HSE gives GdAgMg8Hg22Te32 (space group #8) a calculated band gap E_g of 0.9 eV.
rev-vdW-DF2 gives Ga3Te2Se (space group #8) a ΔH_f of -0.4 eV atom⁻¹.